| Crystal | Space group | Case | Method | Remark | Phonon thermal conductivity degradation (T = 300 K) [%] | 300 K thermal resistivity rise due to defects [m K/kW] |
|---|---|---|---|---|---|---|
| β-Ga2O3 | C2/m, #12 | point defect Na_Ga, octahedral Ga site, neutral charge state, defect concentration 1 × 10²⁰ cm⁻³, directionally averaged | r²SCAN + T-matrix and Boltzmann transport | this method missed its lab check; probably a little high, from the phonon mesh; rough, as an atom is too loosely held to be harmonic | 43 | 41 |